Calculated properties

amorphous phase of In-Ga-Zn-O with 2:3:1 cation stoichiometry, O atom (neighbours Ga at 1.96 Å (which has 5 O), Zn at 2.06 Å (5 O), In at 2.11 Å (5 O), In at 2.32 Å (5 O); 2.42 Å from the defect) at an O vacancy (charge +2; the missing O was bonded to 2 In, 1 Ga and 1 Zn; nearest metals In at 2.1 Å, Ga at 2.2 Å, In at 2.3 Å, Zn at 2.6 Å and In at 3.2 Å) | r2SCAN (remark: such values missed their lab check; a learned potential made the glass; the sign means little, as η is near 1) | ¹⁷O quadrupole coupling constant (C_Q): 2.23 MHz | quadrupolar asymmetry: 0.86
amorphous In-Zn oxide (In:Zn = 1:2), O atom (bonded to 2 In and 2 Zn at 1.99 to 2.16 Å) (the higher in coupling of 2 such), defect-free, quenched sample 3 | HSE06 on r2SCAN geometries (remark: such values missed their lab check; a learned potential made the glass) | ¹⁷O quadrupole coupling constant (C_Q): 2.60 MHz
amorphous phase of In-Ga-Zn-O with 1:3:6 cation stoichiometry, O atom (bonded to 1 Ga and 3 Zn; 3.82 Å from the defect) at an O vacancy (charge +2; the missing O was bonded to 4 Zn; nearest metals Zn at 2.1 Å, Zn at 2.6 Å, Zn at 2.8 Å, Zn at 2.9 Å and Ga at 3.5 Å) | LAK on r2SCAN geometries (remark: such values missed their lab check; a learned potential made the glass) | ¹⁷O quadrupole coupling constant (C_Q): -1.55 MHz
amorphous indium zinc oxide with an atomic In:Zn ratio of 2:1, O atom (bonded to 4 In; 3.48 Å from the defect) at interstitial H (charge +1; as a hydroxyl; nearest metals Zn at 2.4 Å, Zn at 2.6 Å, In at 2.7 Å, In at 2.9 Å and In at 2.9 Å) | r2SCAN (remark: such values missed their lab check; a learned potential made the glass) | ¹⁷O quadrupole coupling constant (C_Q): 2.19 MHz | quadrupolar asymmetry: 0.35
amorphous Ga-Zn oxide (Ga:Zn = 1:1), O atom (bonded to 1 Ga and 2 Zn; 3.37 Å from the defect) at an O vacancy with one H 3.9 Å away (charge -1; as H on metal; the missing O was bonded to 3 Ga; the metals nearest to the vacant site are Ga at 1.3 Å, Ga at 1.5 Å, Zn at 1.8 Å, Zn at 3.2 Å and Zn at 3.3 Å) | LAK on r2SCAN geometries (remark: such values missed their lab check; a learned potential made the glass; metals trap two of the electrons) | ¹⁷O quadrupole coupling constant (C_Q): 4.46 MHz
amorphous phase of In-Ga-Zn-O with 2:1:3 cation stoichiometry, O atom (bonded to 1 In and 2 Ga; 3.01 Å from the defect) at interstitial H (charge +1; as a hydroxyl; nearest metals Zn at 2.6 Å, Ga at 2.8 Å, In at 2.8 Å, In at 2.8 Å and Ga at 2.9 Å) | HSE06 on r2SCAN geometries (remark: such values missed their lab check; a learned potential made the glass; includes a lasting rearrangement of the glass) | ¹⁷O quadrupole coupling constant (C_Q): 4.76 MHz
amorphous gallium zinc oxide with an atomic Ga:Zn ratio of 5:1, O atom (bonded to 3 Ga at 1.83 to 1.92 Å) (the highest in coupling of 3 such), defect-free, melt-quenched sample 6 | HSE06 on r2SCAN geometries (remark: such values missed their lab check; a learned potential made the glass) | ¹⁷O quadrupole coupling constant (C_Q): 6.30 MHz
amorphous gallium zinc oxide with an atomic Ga:Zn ratio of 2:1, O atom (bonded to 2 Ga and 1 Zn; 2.73 Å from the defect) at an O vacancy holding one H (charge +1; as H on metal; the missing O was bonded to 2 Ga and 1 Zn; nearest metals Ga at 2.1 Å, Zn at 2.4 Å, Ga at 2.5 Å, Ga at 2.6 Å and Zn at 3.2 Å) | LAK on r2SCAN geometries (remark: such values missed their lab check; a learned potential made the glass) | ¹⁷O quadrupole coupling constant (C_Q): 4.16 MHz